1. HfO2 [Pca2_1, orthorhombic], complex formed by substitutional carbon on the oxygen site and substitutional strontium on the hafnium site, ground-state structure at each charge state q: HSE06 (remark: the supercell may bias an open shell's anisotropy; not checked against measurements) algebraically smallest eigenvalue of P_ij, the elastic dipole tensor, in the -1 charge state with E_F at the valence-band edge (positive if the crystal expands) 16.3 eV, elastic dipole tensor, middle principal component, q = -1, E_F at VBM, positive if the defect expands the lattice 23.7 eV, highest elastic dipole principal value for the defect with charge -1, Fermi level at the top of the valence band (expansion positive) 29.7 eV
2. Pca2₁ HfO2 with Al on 6.25% and W on 3.12% of the cation sites, zero external stress, one Hf29Al2WO64 SQS supercell, one domain, index 1 for the long axis and 3 for the polar axis, pointing along P relative to fluorite: r2SCAN+rVV10 (remark: not checked against measurements) stiffness tensor element c44 91 GPa, stiffness tensor element c55 82 GPa, stiffness tensor element c66 124 GPa
3. SiC [P6_3mc, hexagonal], copper replacing silicon at the carbon-core 90° Shockley partial basal dislocation, 4H polytype, Burgers vector 1/3⟨1-100⟩, line along ⟨11-20⟩, glide plane (0001), core structure: glide set, with the single-period reconstruction, one defect per 12.3 Å of line: r²SCAN shortest bond length of Cu at the dislocation core in the 0 charge state 1.93 Å, Löwdin atomic charge of Cu at the dislocation core (defect charge state 0) 1.01 e, Hirshfeld magnetic moment of Cu at the dislocation core in charge state 0 0.06 μ_B, distance from the dislocation core center to the most stable site, q = 0 2.1 Å, excess Voronoi volume of its most stable site in the clean dislocation core, for charge state 0 2.1 %
4. wurtzite ZnO [P6_3mc, hexagonal], substitutional cerium on the zinc site, defect charge +2, conc. 1E20 cm-3, w/o free-carrier scattering, directional avg.: PBEsol (partly with r2SCAN force constants) + T-matrix and Boltzmann transport (remark: the same calculation in r2SCAN missed its lab check on dopants that give free carriers) κ_L (300 K, defect mass perturbation only) 35.5 W/(m·K)
5. gaseous PO2Br, name: bromodioxophosphorus: binary-encounter-Bethe (BEB) theory on G0W0 levels//ωB97X-D3(BJ) (remark: this method missed its lab check) peak electron-impact total ionization cross section (TICS) 9.09 Å²
6. the aqueous cleavage of the Si-H bond of SiH(GeH3)(OH)-H (a cluster model of SiGe) by F⁻, 3 further explicit waters, etchant at 1 mol/L, an alternative to the lowest path found, associative path: DLPNO-CCSD(T)/CBS//B3LYP-D4 plus ωB97M-V/SMD solvation (remark: this method missed its lab check; rough, as a constrained structure stands in for a saddle) Gibbs energy of activation at 25 °C taken as the largest increase from the reactants or any preceding minimum 98.0 kJ/mol
7. dissociation step Al(N(CH3)2)F2_ads → Al(N(CH3)2)F_ads + F_ads at the Al-terminated (10-11) facet of Ni2Al3: harmonic transition-state theory on rev-vdW-DF2 (remark: this method missed its lab check on barriers) log10 of the rate constant of the forward reaction in s⁻¹ at 200 °C 7.3, log10 of the rate constant of the forward reaction in s⁻¹ at 300 °C 8.3, log10 of the rate constant of the forward reaction in s⁻¹ at 400 °C 9.0, log10(k_rev/s⁻¹) at 300 °C, per site at unit coverages 10.8, log10 of the fraction of gas-phase collisions with the surface that lead to reaction at 300 °C 0.0
8. AuAl2 [Fm-3m, cubic], free-standing wire, 1.17 nm across and running along [100],, 36-atom Al24Au12 repeat unit, axial transport at 300 K: RPBE on rescaled r2SCAN geometries (remark: not checked against measurements; partly reconstructed from the ideal cut) conductance in the ballistic limit (Fermi energy shifted by -0.2 eV) 7.97 G₀, conductance in the ballistic limit (Fermi energy shifted by -0.1 eV) 8.28 G₀, conductance in the ballistic limit (Fermi energy shifted by +0.1 eV) 6.97 G₀, conductance in the ballistic limit (Fermi energy shifted by +0.2 eV) 7.05 G₀